We ran r2SCAN meta-GGA on ZrCuSiAs-type LaZnAsO (space group P4/nmm) and found that its bulk modulus is 75 GPa.